Computed values

formula  symmetry  method  formation energy [eV per atom]
orthorhombic Na2PtO2  Immm, #71  r²SCAN  -1.27